First-principles data

Compound & Space group & Case & Theory & out-of-plane strain ε⊥ for the (0001) orientation [%] \\
\hline
TiCd₂GeO₆ & R3, #146 & +1% biaxial strain in the (0001) plane & GGA-PBE & -0.884 \\
WTaS₄ & P3̄m1, #164 & -1.2% biaxial strain in the (0001) plane & PBE+D3(BJ) & 0.313 \\
ordered Sn₀.₂₅Si₀.₇₅ & R3m, #160 & -1.5% biaxial strain in the (0001) plane & GGA-PBEsol & 0.757 \\
Sr₃GeS & P3m1, #156 & +3% biaxial strain in the (0001) plane & GGA-PBEsol & 1.672 \\
ordered Sn₀.₂₅Si₀.₇₅C & P3m1, #156 & +0.75% biaxial strain in the (0001) plane & GGA-PBE & -0.173 \\
PtZrSe₄ & P3̄m1, #164 & -0.8% biaxial strain in the (0001) plane & PBE+D3(BJ) & 0.570 \\
Si₃CGe₂ & P3m1, #156 & -4.5% biaxial strain in the (0001) plane & GGA-PBEsol & 2.760 \\
B₂NP & R3m, #160 & +1% biaxial strain in the (0001) plane & GGA-PBE & -0.233 \\
Al₂CS & R3m, #160 & -2% biaxial strain in the (0001) plane & GGA-PBE & 0.838 \\
Y2Sc2Al3N7 & R-3m & +3.6% biaxial strain in the (0001) plane & GGA-PBE & -1.415 \\
hexagonal-diamond germanium & P6₃/mmc, #194 & -2.4% biaxial strain in the (0001) plane & GGA-PBEsol & 0.854 \\
4H-zinc sulfide & P6₃mc, #186 & +1% biaxial strain in the (0001) plane & LDA & -0.646 \\
CdMgTe2 & P3m1 & +0.8% biaxial strain in the (0001) plane & GGA-PBEsol & -0.673 \\
MnCdSSe & R3m, #160 & -1% biaxial strain in the (0001) plane & GGA-PBEsol & 0.986 \\
MoSSe & P3̄m1, #164 & -1.5% biaxial strain in the (0001) plane & PBE+D3(BJ) & 0.591 \\
1T-platinum diselenide & - & +2% biaxial strain in the (0001) plane & PBE+D3(BJ) & -2.587 \\
InScNP & P3m1 & +2.25% biaxial strain in the (0001) plane & GGA-PBE & -1.873 \\
alpha-Ta2C & P-3m1 & -2% biaxial strain in the (0001) plane & GGA-PBEsol & 1.214 \\
beta-zirconium nitride iodide & - & -1.5% biaxial strain in the (0001) plane & PBE+D3(BJ) & 0.800 \\
calcite-type sodium nitrate & - & +1.5% biaxial strain in the (0001) plane & GGA-PBEsol & -1.671 \\
InCu₂AlO₄ & P3̄m1, #164 & -1.6% biaxial strain in the (0001) plane & GGA-PBEsol & 0.794 \\
molybdenum mononitride (MoN) & P6₃/mmc, #194 & -1.6% biaxial strain in the (0001) plane & r²SCAN & 0.910 \\
ordered Sn₂.₅Ge₀.₅C₂ & R3m, #160 & -0.75% biaxial strain in the (0001) plane & rev-vdW-DF2 & 0.782 \\
Mo₃WZrHf & R3m, #160 & +1.5% biaxial strain in the (0001) plane & GGA-PBEsol & -1.489 \\
Sn₃CdS₂Se₂ & R3̄m, #166 & -0.5% biaxial strain in the (0001) plane & LDA & 0.626 \\
GaInAsSb & R3m, #160 & +1.2% biaxial strain in the (0001) plane & GGA-PBE & -0.648 \\
In₃Ag₃Mg₂ & P6̄m2, #187 & +1.2% biaxial strain in the (0001) plane & GGA-PBE & -1.000 \\
lithium osmate (LiOsO₃) & R3̄c, #167 & -1.5% biaxial strain in the (0001) plane & r²SCAN & 1.804 \\
ordered Ge₀.₈₇₅Si₀.₁₂₅ & P3m1, #156 & +1% biaxial strain in the (0001) plane & GGA-PBEsol & -0.354 \\
InHg & R3̄m, #166 & -2.25% biaxial strain in the (0001) plane & GGA-PBE & 3.213 \\
InGaPSb & P3m1 & -0.5% biaxial strain in the (0001) plane & GGA-PBEsol & 0.228 \\
Sn₃S₅Se & P3m1, #156 & +0.75% biaxial strain in the (0001) plane & PBE+D3(BJ) & -0.710 \\